Simulation summary

SrTmSi₄N₇ (P6₃mc, #186) by HSE06 (remark: 4f levels left out) -> theoretical energy gap 4.3 eV
Ac2CuGaO6 (P4/mmm) by HSE06 -> theoretical energy gap 1.9 eV